DFT results

| Formula | Space group | System | Method | Result |
|---|---|---|---|---|
| NbCoSi | No. 166 | - | SevenNet-l3i5 (machine-learned potential) | E_f -0.25 eV/atom |
| InCrO2 | C2/m | +1.5% biaxial strain in the (010) plane | r2SCAN meta-GGA | density of electronic states g(E) within roughly 0.4 eV on either side of the Fermi level 0.059 states/eV per atom; largest atomic spin magnetic moment 2.834 Bohr magnetons; strain energy 5.977 meV/atom; average in-plane stress (σ_xx + σ_yy)/2 (tensile > 0) 5.131 GPa |